Simulation summary

| formula | space group | case | functional | remark | m_loc(Ir), q = +3, PAW-sphere projection [μB] | m_loc(Ir), q = +2, PAW-sphere projection [μB] | m_loc(Ir), q = +1, PAW-sphere projection [μB] | m_loc(Ir), q = -3, PAW-sphere projection [μB] |
|---|---|---|---|---|---|---|---|---|
| cubic Sc2O3 | Ia-3 | Ir-for-Sc substitution, Wyckoff 8a site, 6-fold coordinated by O, mean neighbour distance 2.12 Å | DFT-r2SCAN | the spin is unsure | 1.59 | 1.24 | 0.71 | 0.84 |